According to r²SCAN, monoclinic TlNbO4 in P2/c, #13 has a crystal density of 7.79 g cm⁻³, an E_hull (compound itself excluded from the hull) of -28 meV/atom and a cohesive energy (E_coh) of 5.35 eV/atom.
According to r²SCAN, tetragonal La3Nb2N6 in I4/mmm, #139 has a crystal density of 6.81 g cm⁻³, an E_hull (compound itself excluded from the hull) of -208 meV/atom, a cohesive energy (E_coh) of 6.41 eV/atom and a DOS(EF) of 0.17 per eV per atom.